## Hg2Mg4Se3Te3 (P3m1), neutral tellurium-on-selenium antisite defect (site 1 of 3), 48 atoms per supercell
PBE+D3(BJ) results
calculated gap between filled and empty levels: 0.000 eV

## lautite (AsCuS) (Pnma), (010)-oriented surface, film thickness 7.7 Å
vdW-DF-C09 results
density of states within about 0.2 eV of the Fermi level: 0.317 states/eV per atom

## Pb2SnO3 (P21/m)
HSE06@PBE results
calculated smallest direct gap: 2.571 eV

## demicheleite-(I) (BiIS) (Pnma), (010)-oriented surface, film thickness 8.4 Å
BLYP results
ionization energy: 5.5 eV
experiment: BiIS (Pnma): ionisation energy = 6.1 eV (approximate; BiOI contamination observed on sample surface)

## CoNiPt (Imm2)
EAM (force field) results
lowest optical phonon at the zone centre (negative if imaginary): 122.0 cm⁻¹

## AlTa (P4/mmm), neutral missing tantalum atom, 32 atoms per supercell
PBE results
mean outward shift of the defect site's first shell of neighbours: -0.029 Å
largest shift of a host atom: 0.036 Å

## S2Se2TeZn5 (R3m)
MACE-MPA-0 (machine-learned potential) results
elastic constant C44: 20.06 GPa

## AlCNbTi (P6_3mc), (11-20)-oriented surface, film thickness 7.7 Å
r2SCAN results
work function: 3.3 eV

## KSnAs (P63mc), (10-10) surface, 10.7 Å film
PBEsol results
surface energy: 0.6 J/m2

## PdTeSe (C2/m), (010) surface, 7.9 Å film
PET-OMat-S (machine-learned potential) results
surface energy: 0.6 J/m2

## zinc-blende InSb (F-43m), (110)-oriented surface, film thickness 4.6 Å
rev-vdW-DF2 results
ionization energy: 4.9 eV
experiment: ionisation energy = 4.77 eV (single crystal, (110) face, photoelectric threshold)

## GeSb (Fm-3m), (001) surface, 5.7 Å film
optB88-vdW results
remark: doubtful: it includes the strain energy of another functional's geometry
surface energy: 0.3 J/m2